Simulation summary

* a-InGaZnO4 obtained at a quenching rate of 270 K ps⁻¹, O atom (bonded to 2 In and 1 Ga; 3.45 Å from the defect) at interstitial H (charge +1; as a hydroxyl; nearest metals Zn at 2.6 Å, In at 2.6 Å, In at 2.7 Å, Ga at 3.4 Å and Ga at 3.4 Å): DFT (r2SCAN) (remark: not checked against measurements; a learned potential made the glass; without the cell's charged background, about 0.2 eV higher per unit of positive charge; with the core hole its sign may differ) O 1s XPS binding energy shift (initial-state approximation) referenced to the mean of all O sites in the defect-free film 0.59 eV, initial-state O 1s core-level binding energy shift relative to the same atom in the defect-free structure 0.13 eV